Crystal, System, Method, Remark, Result
methylated a-SiO₂ (SiOCH model) with 2.8 Si-CH₃ and 1.4 OH per nm², "reaction O-H* + Mo(cht)(CO)3 → O-Mo(CO)3(cht·H)* (Mo(cht)(CO)3 = tricarbonyl(cycloheptatriene)molybdenum), in-plane cell area 1.45 nm², pressure of the gas 10 Pa", transition-state theory on r²SCAN+rVV10, this method missed its lab check on sticking probabilities; a lower path may exist; a structure isn't fully relaxed; one patch of a glass that a learned potential made; the slab may have a lower form, "kB T² d ln k/dT for the reaction from the adsorbed state at 250 °C 0.75 eV; log10 of the forward prefactor in s⁻¹ at 250 °C, with the adsorbed state as the initial state 11.9; log k (base 10, k in s⁻¹) for the surface reaction from the adsorbed state at 250 °C 4.7; log10 kr (reverse reaction, kr in s⁻¹) at 250 °C 7.0; log10 of the gross forward rate per site in s⁻¹ at 250 °C, not corrected for the reverse reaction -2.8"
pristine (100) surface of TiN, "reaction Hf(NMe2)4 → C8H23HfN4* + H* (by C-H scission, on the surface's metal atoms; Hf(NMe2)4 = tetrakis(dimethylamido)hafnium) at a full inhibitor layer of butanal (bound by butanal → C4H7O* + ½ H2; 5.6 per nm²), less one molecule per cell,, in-plane cell area 1.78 nm², pressure of the gas 10 Pa", transition-state theory on r²SCAN+rVV10, not checked against measurements; a higher saddle may lie on the way; an unconfirmed saddle; with estimated vibrations, "kB T² d ln k/dT for the reaction from the adsorbed state at 250 °C 2.26 eV; log10 of the forward prefactor in s⁻¹ at 250 °C, with the adsorbed state as the initial state 7.8; log k (base 10, k in s⁻¹) for the surface reaction from the adsorbed state at 250 °C -13.9; log10 kr (reverse reaction, kr in s⁻¹) at 250 °C 12.3; log10 of the reactive uptake coefficient at 250 °C -26.1"
amorphous Si₃N₄ with 4.3×10¹⁴ cm⁻² NH₂ and 4.3×10¹⁴ cm⁻² NH, "reaction N-H* + SiMe2(tBu)(NMe2) → N-SiMe2(tBu)* + HNMe2 (SiMe2(tBu)(NMe2) = (tert-butyl)(dimethylamino)dimethylsilane), in-plane cell area 1.16 nm², pressure of the gas 10 Pa", transition-state theory on r²SCAN+rVV10, this method missed its lab check on sticking probabilities; its edge-sharing tetrahedra may be unusually reactive; one patch of a glass that a learned potential made; the slab has a lower form, "kB T² d ln k/dT for the reaction from the adsorbed state at 250 °C 1.58 eV; log10 of the forward prefactor in s⁻¹ at 250 °C, with the adsorbed state as the initial state 11.1; log k (base 10, k in s⁻¹) for the surface reaction from the adsorbed state at 250 °C -4.1; log10 kr (reverse reaction, kr in s⁻¹) at 250 °C -5.8; log10 of the reactive uptake coefficient at 250 °C -16.7"
bare molybdenum(110), "reaction [C4H7O]* + Mo(CO)6 → [C4H7O]Mo(CO)5* + CO at a full inhibitor layer of butanal (bound by butanal → C4H7O* + ½ H2; 5.9 per nm²), in-plane cell area 1.54 nm², pressure of the gas 10 Pa", transition-state theory on optB88-vdW//r²SCAN+rVV10, "not checked against measurements; from a constrained structure, not a true saddle; with estimated vibrations", "kB T² d ln k/dT for the reaction from the adsorbed state at 250 °C 3.79 eV; log k (base 10, k in s⁻¹) for the surface reaction from the adsorbed state at 250 °C -27.6; log10 of the reactive uptake coefficient at 250 °C -39.3"
amorphous Al₂O₃ surface bearing 7.2 OH groups per nm², "reaction O-[C3H9Si]* + MoF6 → O-MoF5* + [C3H9Si]F at a full inhibitor layer of (dimethylamino)trimethylsilane (bound by SiMe3(NMe2) + H* → SiC3H9* + C2H7N; 2.7 per nm²), in-plane cell area 1.11 nm², pressure of the gas 10 Pa", transition-state theory on HSE06-D3(BJ)//r²SCAN+rVV10, not checked against measurements; one patch of a glass that a learned potential made; the slab has a lower form; with estimated vibrations, "kB T² d ln k/dT for the reaction from the adsorbed state at 400 °C 1.21 eV; log k (base 10, k in s⁻¹) for the surface reaction from the adsorbed state at 400 °C 1.2; log10 kr (reverse reaction, kr in s⁻¹) at 400 °C -1.6; log10 of the reactive uptake coefficient at 400 °C -11.4"
amorphous HfO₂ surface bearing 6.7 OH groups per nm², "reaction Hf(NMe2)4 → HfC8H24N4(H)* (in which the surface's O-H bond parts, with what it took from the surface in brackets; Hf(NMe2)4 = tetrakis(dimethylamido)hafnium) at a full inhibitor layer of acetylacetone (enol) (bound by Hacac + OH* → C5H7O2* + H2O; 3.3 per nm²), in-plane cell area 1.19 nm², pressure of the gas 10 Pa", transition-state theory on HSE06-D3(BJ)//r²SCAN+rVV10, not checked against measurements; one patch of a glass that a learned potential made; with estimated vibrations, "kB T² d ln k/dT for the reaction from the adsorbed state at 250 °C 1.07 eV; log k (base 10, k in s⁻¹) for the surface reaction from the adsorbed state at 250 °C -1.6; log10 kr (reverse reaction, kr in s⁻¹) at 250 °C 8.4; log10 of the gross forward rate per site in s⁻¹ at 250 °C, not corrected for the reverse reaction -9.9"
bare tungsten(110), "reaction AlMe2(OiPr) → AlC4H10O* + CH3* (AlMe2(OiPr) = isopropoxodimethylaluminium) at a full inhibitor layer of aniline (bound by aniline → C6H6N* + ½ H2; 2.0 per nm²), in-plane cell area 1.48 nm², pressure of the gas 10 Pa", transition-state theory on rev-vdW-DF2//r²SCAN+rVV10, not checked against measurements; a higher saddle may lie on the way; with estimated vibrations, "kB T² d ln k/dT for the reaction from the adsorbed state at 250 °C 0.17 eV; log k (base 10, k in s⁻¹) for the surface reaction from the adsorbed state at 250 °C 11.4; log10 kr (reverse reaction, kr in s⁻¹) at 250 °C 10.1; log10 of the gross forward rate per site in s⁻¹ at 250 °C, not corrected for the reverse reaction 4.3"
bare Ru(0001), "reaction Ru(dmpd)2 → C14H21Ru* + H* (by C-H scission; Ru(dmpd)2 = bis(2,4-dimethylpentadienyl)ruthenium) at a full inhibitor layer of acetylacetone (enol) (bound by Hacac → C5H7O2* + ½ H2; 2.5 per nm²), 1.57 nm² cell, gas at 10 Pa", transition-state theory on rev-vdW-DF2//r²SCAN+rVV10, "not checked against measurements; an unconfirmed saddle; the inhibitors move aside, over an unknown barrier; with estimated vibrations", "kB T² d ln k/dT for the reaction from the adsorbed state at 250 °C 0.97 eV; log k (base 10, k in s⁻¹) for the surface reaction from the adsorbed state at 250 °C 3.0; log10 kr (reverse reaction, kr in s⁻¹) at 250 °C 9.2; log10 of the reactive uptake coefficient at 250 °C -10.0"
amorphous TiO₂ surface bearing 4.1 OH groups per nm², "reaction O-H* + MoO2Cl2 → O-MoO2Cl* + HCl at a full inhibitor layer of trimethoxy(propyl)silane (bound by Si(nPr)(OMe)3 + H* → SiC5H13O2* + CH4O; 2.0 per nm²), less one molecule per cell,, in-plane cell area 1.46 nm², pressure of the gas 10 Pa", transition-state theory on ωB97M-V//r²SCAN+rVV10, not checked against measurements; one patch of a glass that a learned potential made; with estimated vibrations, "kB T² d ln k/dT for the reaction from the adsorbed state at 400 °C 1.17 eV; log k (base 10, k in s⁻¹) for the surface reaction from the adsorbed state at 400 °C 4.1; log10 kr (reverse reaction, kr in s⁻¹) at 400 °C 9.5; Arrhenius activation energy for desorption of the gaseous product at 400 °C 0.32 eV; log10[k_des(product) (s⁻¹)] at 400 °C 12.6; log10 of the reactive uptake coefficient at 400 °C -3.7"